Computed values

Calculations on C8H11N3O6S (P-1, triclinic) with r2SCAN+rVV10 yield an effective mass of electrons of 5.70 m₀. With DFT-r2SCAN, we obtain for Ca6InGa (I4/mmm) an avg. Bader vol. (Ca) of 28.9 Å3, an avg. Bader vol. (In) of 54.4 Å3 and an avg. Bader vol. (Ga) of 49.1 Å3.